DFT results

Calculations on WMn2B4 in Immm (+4.5% biaxial strain in the (010) plane) with LDA yield a DOS within ~0.2 eV of E_F of 0.435 states/eV per atom, a spin polarization near the Fermi level of -16.80 % and a highest spin moment of any atom of 1.690 μB.
Calculations on orthorhombic Co3Pd in Pmmn with HSE06 yield a magnetization M of 1.55 μ_B/atom.